Simulation summary

With mBEEF, we obtain for RuSr2H6 (space group Fm-3m, no. 225) (+3% biaxial (001) strain at constant perpendicular cell length) a strain energy of 7.754 meV per atom and a half-trace of the in-plane stress tensor (compression negative) of 3.442 GPa.

With DFT (PBEsol), we obtain for Zn3BeTe4 (space group I-42m, no. 121) ((001) biaxial strain, ε = +2%) a theoretical bandgap of 1.61 eV.

Calculations on TiRb2Br4Cl2 (space group I4/mmm, no. 139) with DFT-LDA (remark: doubtful: it includes the strain energy of another functional's geometry) yield an E_f of -1.85 eV per atom.

Experimentally, ScLaO3 (Pnma) has a static permittivity of 30 (298 K). Calculations on ScLaO3 (space group P6_3/mmc, no. 194) with DFT (PBEsol) yield an ε(0) of 19.8.

Calculations on ZnCd3HgTe5 (space group R3m, no. 160) with PET-OMat-S (machine-learned potential) (remark: without LO-TO splitting) yield a maximum zone-center phonon frequency (no LO-TO splitting) of 171 1/cm.

Calculations on PtLuP (space group Amm2, no. 38) with HSE06 hybrid DFT yield a V/N of 18.2 Å³ per atom.

With r2SCAN meta-GGA, we obtain for Rb2I2BrCl (space group P-1, no. 2) (superlattice period 2 + 2) a theoretical bandgap of 2.22 eV.

Calculations on Ta4NbTiC6 (space group C2/m, no. 12) with DFT-LDA (remark: doubtful: it includes the strain energy of another functional's geometry) yield an E_f of -0.76 eV per atom.